Calculations on intermetallic DyPdGa (Pnma, orthorhombic) with DFT (r2SCAN) yield a plasma energy of 3.84 eV, a √⟨v_F²⟩ of 4.59 ×10⁵ m/s, a ρλ of 16.1 ×10⁻¹⁶ Ω m², a minimum plasma frequency of 3.08 eV, a largest principal plasma frequency of 4.17 eV and a ρ × λ (best axis) of 13.5 ×10⁻¹⁶ Ω m².
With DFT (r2SCAN), we obtain for intermetallic MnAl2 (C2/c, monoclinic) a plasma energy of 2.97 eV, a √⟨v_F²⟩ of 3.82 ×10⁵ m/s, a ρλ of 23.0 ×10⁻¹⁶ Ω m², a minimum plasma frequency of 2.28 eV, a largest principal plasma frequency of 3.62 eV and a ρ × λ (best axis) of 16.5 ×10⁻¹⁶ Ω m².
Calculations on intermetallic Zr2Pt2In (P42/mnm, tetragonal) with DFT (r2SCAN) yield a plasma energy of 3.22 eV, a √⟨v_F²⟩ of 3.95 ×10⁵ m/s, a ρλ of 19.8 ×10⁻¹⁶ Ω m², a minimum plasma frequency of 2.44 eV, a largest principal plasma frequency of 4.38 eV and a ρ × λ (best axis) of 10.9 ×10⁻¹⁶ Ω m².
Calculations on intermetallic BaNi2Al2 (P4/nmm, tetragonal) with DFT (r2SCAN) yield a plasma energy of 4.16 eV, a √⟨v_F²⟩ of 4.84 ×10⁵ m/s, a ρλ of 14.2 ×10⁻¹⁶ Ω m², a minimum plasma frequency of 2.51 eV, a largest principal plasma frequency of 4.78 eV and a ρ × λ (best axis) of 10.9 ×10⁻¹⁶ Ω m².
Calculations on MoPt9Cu2 (P4/mmm) with DFT (r2SCAN) yield a plasma energy of 4.22 eV, a √⟨v_F²⟩ of 3.19 ×10⁵ m/s, a ρλ of 9.81 ×10⁻¹⁶ Ω m², a minimum plasma frequency of 3.23 eV, a largest principal plasma frequency of 4.64 eV and a ρ × λ (best axis) of 8.33 ×10⁻¹⁶ Ω m².
Calculations on LaAm5N6 (lanthanum americium nitride) (C2/m, monoclinic) with DFT (r2SCAN) yield a plasma energy of 1.54 eV, a √⟨v_F²⟩ of 1.35 ×10⁵ m/s, a ρλ of 30.3 ×10⁻¹⁶ Ω m², a minimum plasma frequency of 1.47 eV, a largest principal plasma frequency of 1.64 eV and a ρ × λ (best axis) of 27.3 ×10⁻¹⁶ Ω m².
With DFT (r2SCAN), we obtain for CoNi3Si2 (cobalt nickel silicide) (Ibam, orthorhombic) a plasma energy of 3.34 eV, a √⟨v_F²⟩ of 3.13 ×10⁵ m/s, a ρλ of 14.4 ×10⁻¹⁶ Ω m², a minimum plasma frequency of 3.20 eV, a largest principal plasma frequency of 3.44 eV and a ρ × λ (best axis) of 13.7 ×10⁻¹⁶ Ω m².
With DFT (r2SCAN), we obtain for intermetallic Mg3PtAu2Ga3 (P-62m, hexagonal) a plasma energy of 5.46 eV, a √⟨v_F²⟩ of 7.37 ×10⁵ m/s, a ρλ of 13.8 ×10⁻¹⁶ Ω m², a minimum plasma frequency of 5.41 eV, a largest principal plasma frequency of 5.49 eV and a ρ × λ (best axis) of 12.8 ×10⁻¹⁶ Ω m².
Calculations on PbLa3I3 (I4132) with r²SCAN+rVV10 yield a plasma energy of 1.64 eV, a √⟨v_F²⟩ of 2.96 ×10⁵ m/s and a ρλ of 58.2 ×10⁻¹⁶ Ω m².
Calculations on Ti4Ta2Ga3C3 (titanium tantalum gallium carbide) (C2/c, monoclinic) with DFT (r2SCAN) yield a plasma energy of 3.04 eV, a √⟨v_F²⟩ of 3.77 ×10⁵ m/s, a ρλ of 22.1 ×10⁻¹⁶ Ω m², a minimum plasma frequency of 2.94 eV, a largest principal plasma frequency of 3.10 eV and a ρ × λ (best axis) of 19.7 ×10⁻¹⁶ Ω m².
With DFT (r2SCAN), we obtain for intermetallic Sr3Pd3Zn8 (Immm, orthorhombic) a plasma energy of 4.56 eV, a √⟨v_F²⟩ of 6.40 ×10⁵ m/s, a ρλ of 16.2 ×10⁻¹⁶ Ω m², a minimum plasma frequency of 3.47 eV, a largest principal plasma frequency of 5.09 eV and a ρ × λ (best axis) of 13.4 ×10⁻¹⁶ Ω m².
Calculations on CrFe5Ni6 (C2/m) with DFT (r2SCAN) yield a plasma energy of 3.81 eV, a √⟨v_F²⟩ of 3.31 ×10⁵ m/s, a ρλ of 14.3 ×10⁻¹⁶ Ω m², a minimum plasma frequency of 3.62 eV, a largest principal plasma frequency of 4.01 eV and a ρ × λ (best axis) of 13.1 ×10⁻¹⁶ Ω m².
Calculations on Cu2AuAlSe4 (I-42m) with DFT (r2SCAN) yield a plasma energy of 2.94 eV, a √⟨v_F²⟩ of 2.95 ×10⁵ m/s, a ρλ of 19.9 ×10⁻¹⁶ Ω m², a minimum plasma frequency of 2.90 eV, a largest principal plasma frequency of 2.95 eV and a ρ × λ (best axis) of 19.2 ×10⁻¹⁶ Ω m².
With DFT (r2SCAN), we obtain for intermetallic Mg2In6Sn (P-1, triclinic) a plasma energy of 6.29 eV, a √⟨v_F²⟩ of 9.87 ×10⁵ m/s, a ρλ of 13.2 ×10⁻¹⁶ Ω m², a minimum plasma frequency of 5.75 eV, a largest principal plasma frequency of 7.04 eV and a ρ × λ (best axis) of 11.1 ×10⁻¹⁶ Ω m².
With DFT (r2SCAN), we obtain for Ta2NiB3 (tantalum nickel boride) (Fmmm, orthorhombic) a plasma energy of 3.25 eV, a √⟨v_F²⟩ of 5.21 ×10⁵ m/s, a ρλ of 25.3 ×10⁻¹⁶ Ω m², a minimum plasma frequency of 2.94 eV, a largest principal plasma frequency of 3.63 eV and a ρ × λ (best axis) of 21.3 ×10⁻¹⁶ Ω m².
Calculations on intermetallic BaSr3Au4 (Im-3m, cubic) with DFT (r2SCAN) yield a plasma energy of 5.20 eV, a √⟨v_F²⟩ of 6.57 ×10⁵ m/s and a ρλ of 12.4 ×10⁻¹⁶ Ω m².
With DFT (r2SCAN), we obtain for intermetallic Rh2AuBi2 (P4/mbm, tetragonal) a plasma energy of 3.17 eV, a √⟨v_F²⟩ of 3.56 ×10⁵ m/s, a ρλ of 19.6 ×10⁻¹⁶ Ω m², a minimum plasma frequency of 2.44 eV, a largest principal plasma frequency of 4.26 eV and a ρ × λ (best axis) of 11.6 ×10⁻¹⁶ Ω m².
With DFT (r2SCAN), we obtain for simple cubic Sn a plasma energy of 10.51 eV, a √⟨v_F²⟩ of 14.9 ×10⁵ m/s and a ρλ of 6.95 ×10⁻¹⁶ Ω m².
Calculations on Y2Ni3Si (yttrium nickel silicide) (P63/mmc, hexagonal) with DFT (r2SCAN) yield a plasma energy of 3.04 eV, a √⟨v_F²⟩ of 3.26 ×10⁵ m/s, a ρλ of 19.2 ×10⁻¹⁶ Ω m², a minimum plasma frequency of 2.46 eV, a largest principal plasma frequency of 3.95 eV and a ρ × λ (best axis) of 13.4 ×10⁻¹⁶ Ω m².
With DFT (r2SCAN), we obtain for intermetallic Fe2NiRh9 (P4/mmm, tetragonal) a plasma energy of 4.01 eV, a √⟨v_F²⟩ of 2.91 ×10⁵ m/s, a ρλ of 9.93 ×10⁻¹⁶ Ω m², a minimum plasma frequency of 2.93 eV, a largest principal plasma frequency of 4.45 eV and a ρ × λ (best axis) of 8.21 ×10⁻¹⁶ Ω m².
With DFT (r2SCAN), we obtain for intermetallic CaYMg2 (P4/mmm, tetragonal) a plasma energy of 4.16 eV, a √⟨v_F²⟩ of 5.37 ×10⁵ m/s, a ρλ of 15.8 ×10⁻¹⁶ Ω m², a minimum plasma frequency of 3.68 eV, a largest principal plasma frequency of 4.38 eV and a ρ × λ (best axis) of 14.6 ×10⁻¹⁶ Ω m².
Calculations on Bi (Cmmm, orthorhombic) with r²SCAN+rVV10 yield a plasma energy of 9.47 eV, a √⟨v_F²⟩ of 15.6 ×10⁵ m/s, a ρλ of 8.93 ×10⁻¹⁶ Ω m², a minimum plasma frequency of 5.85 eV, a largest principal plasma frequency of 11.05 eV and a ρ × λ (best axis) of 6.76 ×10⁻¹⁶ Ω m².
With DFT (r2SCAN), we obtain for intermetallic NbVWRu (F-43m, cubic) a plasma energy of 3.30 eV, a √⟨v_F²⟩ of 4.11 ×10⁵ m/s and a ρλ of 21.2 ×10⁻¹⁶ Ω m².
Calculations on Ni8Zn2As (nickel zinc arsenide) (Immm, orthorhombic) with DFT (r2SCAN) yield a plasma energy of 2.74 eV, a √⟨v_F²⟩ of 2.11 ×10⁵ m/s, a ρλ of 15.9 ×10⁻¹⁶ Ω m², a minimum plasma frequency of 2.54 eV, a largest principal plasma frequency of 2.83 eV and a ρ × λ (best axis) of 13.8 ×10⁻¹⁶ Ω m².